DFT results

* Co4PtNi [P-6m2]: MACE-MPA-0 (machine-learned potential) B0 203 GPa